Calculated properties

According to DFT-PBEsol, La4CuGaO8 (C2/m) has a ⟨d⟩ from the Ga site to its 4 NNs of 1.909 angstrom.